Calculated properties

Compound	Case	Functional	Remark	Thermodynamic threshold energy at 0 K [eV]
the gas-phase ion-pair formation e⁻ + O2 → O⁺ + O⁻ + e⁻	parent molecule: oxygen	B2GP-PLYP-D3(BJ)//ωB97X-D3(BJ)	not checked against measurements	17.32
gas-phase ion-pair formation e⁻ + CrO2Me2 → Cr(O)Me2⁺ + O⁻ + e⁻	-	r²SCAN-D4//ωB97X-D3(BJ)	not checked against measurements; the double hybrid and the other functionals disagree	12.50
the gas-phase ion-pair formation e⁻ + InMe(SiMe3) → InMe⁻ + SiMe3⁺ + e⁻	-	ωB97M-V//ωB97X-D3(BJ)	not checked against measurements	7.08
gas-phase dissociative ionization e⁻ + MgEt(NH2) → MgEt + NH2⁺ + 2 e⁻	-	B2GP-PLYP-D3(BJ)//ωB97X-D3(BJ)	not checked against measurements	14.61
gas-phase dissociative electron attachment e⁻ + Nb(OEt)4 → Nb(OEt)3⁻ + OEt	-	PBE0-D3(BJ)//ωB97X-D3(BJ)	not checked against measurements; a structure keeps a stray imaginary mode	3.73
gas-phase EI fragmentation pathway ZrHCl2 + e⁻ → ZrCl2 + H⁺ + 2e⁻	-	r²SCAN-D4//ωB97X-D3(BJ)	not checked against measurements	16.61
gas-phase dissociative electron attachment e⁻ + Al(tBu) → Al + tBu⁻	-	PBE0-D3(BJ)//ωB97X-D3(BJ)	not checked against measurements	2.54
gas-phase electron-impact dissociative ionization e + SeO2(OH)2 → SeO(OH)2⁺ + O + 2e	-	PBE0-D3(BJ)//ωB97X-D3(BJ)	not checked against measurements	12.85